Calculated properties

LDA on r2SCAN+rVV10 geometries predicts that a shorted capacitor of tetragonal (P4mm) PbTiO3 (001) between Pt(001) electrodes (17 cation planes thick, ending in TiO2, fcc Pt strained to fit the film, abrupt single-domain model, with Hf in place of all the outermost cations at its top interface, at the top electrode) (remark: the same calculation in r2SCAN+rVV10 missed its lab check; a band edge may be pinned at the Fermi level; includes any change in the interface's bonding) has an electron barrier change ΔΦ_n upon polarization switching (away from the electrode minus toward it) of -0.99 eV.
TASK on r2SCAN+rVV10 geometries gives a short-circuited Al(111)/Hf0.5Zr0.5O2(001)/Al(111) capacitor with a polar Pca2_1 film (8-cation-plane slab with ordered cations, fcc Al epitaxially strained to the slab, atomically abrupt contacts, no domain walls, zero of polarization at cubic fluorite) (remark: the same calculation in r2SCAN+rVV10 missed its lab check; the electrode is strained by up to 6.9%; includes any change in the interface's bonding) an electron barrier change ΔΦ_n upon polarization switching (away from the electrode minus toward it) of -0.08 eV.
PBEsol with a finer k-mesh on r2SCAN+rVV10 geometries gives a wurtzite Al0.67Sc0.33N(0001) film sandwiched between two Al(111) electrodes under short-circuit boundary conditions (8 cation planes thick, ordered alloy with zigzag chains of the rarer cation, fcc Al strained to fit the film, abrupt single-domain model, with 1/3 F added for each outermost cation at its top interface, at the bottom electrode) (remark: the same calculation in r2SCAN+rVV10 missed its lab check; an electrode reconstructed; includes any change in the interface's bonding) an electron barrier change ΔΦ_n upon polarization switching (away from the electrode minus toward it) of -0.20 eV.
PBEsol with a finer k-mesh on r2SCAN+rVV10 geometries gives a short-circuited WN(0001)/Al0.67Sc0.33N(0001)/WN(0001) capacitor with a wurtzite film and N-terminated electrodes (thickness 8 cation layers, zigzag-chain ordering of the minority cation, WN in the NiAs structure strained to the film's in-plane lattice, single domain, abrupt interfaces) (remark: the same calculation in r2SCAN+rVV10 missed its lab check; an electrode reconstructed; a band edge is near the Fermi level in r2SCAN+rVV10, so carriers may spill into the film; includes any change in the interface's bonding) an electron barrier change ΔΦ_n upon polarization switching (away from the electrode minus toward it) of -0.36 eV.
PBEsol on r2SCAN+rVV10 geometries predicts that a shorted capacitor of polar (Pca21) Hf0.5Zr0.5O2 (001) between Mo(110) electrodes (8 cation planes thick, ordered alloy, bcc Mo strained to fit the film, abrupt single-domain model, polarization counted from cubic fluorite, with 1/2 N added for each outermost cation at its top interface, at the top electrode) (remark: the same calculation in r2SCAN+rVV10 missed its lab check; includes any change in the interface's bonding) has an electron barrier change ΔΦ_n upon polarization switching (away from the electrode minus toward it) of -0.09 eV.
TASK on r2SCAN+rVV10 geometries gives a short-circuited NbN(111)/HfO2(001)/NbN(111) capacitor with a polar Pca2_1 film and N-terminated electrodes (8 cation layers, rock-salt NbN strained to match the film, abrupt interfaces, single domain, polarization referenced to cubic fluorite) (remark: the same calculation in r2SCAN+rVV10 missed its lab check; an electrode reconstructed; includes any change in the interface's bonding) an electron barrier change ΔΦ_n upon polarization switching (away from the electrode minus toward it) of -1.16 eV.
TASK on r2SCAN+rVV10 geometries predicts that a short-circuited ZrN(111)/Hf0.5Zr0.5O2(001)/ZrN(111) capacitor with a polar Pca2_1 film and Zr-terminated electrodes (NaCl-type ZrN strained onto a cation-ordered film of 8 cation planes, sharp-interface monodomain model, polarization relative to the cubic CaF₂-type structure) (remark: the same calculation in r2SCAN+rVV10 missed its lab check; the electrode is strained by up to 6.7%; a band edge is near the Fermi level in r2SCAN+rVV10, so carriers may spill into the film; includes any change in the interface's bonding) has an electron barrier change ΔΦ_n upon polarization switching (away from the electrode minus toward it) of 0.97 eV.
PBEsol on r2SCAN+rVV10 geometries gives a wurtzite GaN(0001) film sandwiched between two Cr(110) electrodes under short-circuit boundary conditions (8 cation planes thick, bcc Cr strained to fit the film, single domain) (remark: the same calculation in r2SCAN+rVV10 missed its lab check; an interface reacted; sensitive to spin; carriers spilled into the film in r2SCAN+rVV10, so barriers and fields reflect a pinned band edge, not the interface; includes any change in the interface's bonding) an electron barrier change ΔΦ_n upon polarization switching (away from the electrode minus toward it) of -1.42 eV.
spin-polarized r2SCAN+rVV10 on geometries relaxed without spin gives a shorted capacitor of polar (Pca21) Hf0.5Zr0.5O2 (001) between Ta(001) electrodes (8 cation planes thick, ordered alloy, bcc Ta strained to fit the film, abrupt single-domain model, polarization counted from cubic fluorite) (remark: the same calculation in r2SCAN+rVV10 missed its lab check; includes any change in the interface's bonding) an electron barrier change ΔΦ_n upon polarization switching (away from the electrode minus toward it) of 0.36 eV.
PBEsol with a finer k-mesh on r2SCAN+rVV10 geometries predicts that a wurtzite Al0.67Sc0.33N(0001) film sandwiched between two Pt(111) electrodes under short-circuit boundary conditions (6 cation layers thick, ordered alloy with minority cations in zigzag chains, fcc Pt strained to match the film, abrupt interfaces, single domain) (remark: the same calculation in r2SCAN+rVV10 missed its lab check; the film is so thin that its interfaces distort its middle; includes any change in the interface's bonding) has an electron barrier change ΔΦ_n upon polarization switching (away from the electrode minus toward it) of -0.20 eV.
PBEsol on r2SCAN+rVV10 geometries gives a shorted capacitor of polar (Pca21) Hf0.5Zr0.5O2 (001) on Ti-ended TiN(111) and under W(110) (8 cation planes thick, ordered alloy, rock-salt TiN and bcc W strained to fit the film, abrupt single-domain model, polarization counted from cubic fluorite, at the bottom electrode) (remark: the same calculation in r2SCAN+rVV10 missed its lab check; includes any change in the interface's bonding) an electron barrier change ΔΦ_n upon polarization switching (away from the electrode minus toward it) of 0.52 eV.
RPBE on r2SCAN+rVV10 geometries gives a wurtzite AlN(0001) capacitor with Hf(0001) electrodes under short-circuit boundary conditions (8 cation planes thick, hcp Hf strained to fit the film, single domain) (remark: the same calculation in r2SCAN+rVV10 missed its lab check; an interface reacted; includes any change in the interface's bonding) an electron barrier change ΔΦ_n upon polarization switching (away from the electrode minus toward it) of -0.39 eV.
TASK on r2SCAN+rVV10 geometries gives a short-circuited W(110)/Hf0.5Zr0.5O2(001)/W(110) capacitor with a polar Pca2_1 film (8 cation monolayers, no alloy disorder, single-domain state, abrupt contacts to bcc W strained onto the film, P defined relative to centrosymmetric cubic fluorite) (remark: the same calculation in r2SCAN+rVV10 missed its lab check; includes any change in the interface's bonding) an electron barrier change ΔΦ_n upon polarization switching (away from the electrode minus toward it) of -0.31 eV.
TASK on r2SCAN+rVV10 geometries gives a short-circuited Ru(0001)/Hf0.5Zr0.5O2(111)/Ru(0001) capacitor with a polar Pca2_1 film (6 cation planes thick, ordered alloy, hcp Ru strained to fit the film, abrupt single-domain model, polarization counted from cubic fluorite, with 1 O removed for each outermost cation at its top interface, at the top electrode) (remark: the same calculation in r2SCAN+rVV10 missed its lab check; includes any change in the interface's bonding) an electron barrier change ΔΦ_n upon polarization switching (away from the electrode minus toward it) of 0.19 eV.
r2SCAN+rVV10 predicts that a short-circuited SrRuO3(001)/wurtzite AlN(0001)/SrRuO3(001) capacitor with RuO2-terminated electrodes (8 cation planes thick, cubic perovskite SrRuO3 strained to fit the film, single domain) (remark: this method missed its lab check; an electrode reconstructed; an interface reacted; sensitive to spin; includes any change in the interface's bonding) has an electron barrier change ΔΦ_n upon polarization switching (away from the electrode minus toward it) of 0.89 eV, a Δφ_Bn on switching P from pointing toward the electrode to pointing away from it, scaled to the thick-film limit of 0.92 eV and a screening length λ_eff of 0.030 Å.
spin-polarized r2SCAN+rVV10 on geometries relaxed without spin predicts that a polar o-phase (Pca21) HfO2(001) capacitor with LaO-terminated LaNiO3(001) top and bottom electrodes shorted together (8 cation planes thick, cubic perovskite LaNiO3 strained to fit the film, abrupt single-domain model, polarization counted from cubic fluorite) (remark: the same calculation in r2SCAN+rVV10 missed its lab check; the electrode is strained by up to 6.6%; an electrode reconstructed; includes any change in the interface's bonding) has an electron barrier change ΔΦ_n upon polarization switching (away from the electrode minus toward it) of 0.30 eV.